Computed values

Crystal; Symmetry; Method; Result
Fe3CoNi; Cmcm; DFT-PBEsol; volume 10.9 Å³/atom
CsLi2Bi; Pmmn; hybrid DFT (HSE06); "unit-cell parameter a 4.900 angstrom; cell length b 7.650 angstrom; c lattice constant 7.160 angstrom; crystallographic density D_x 4.403 g/cm^3; average distance from each atom to its closest neighbor 3.063 angstrom"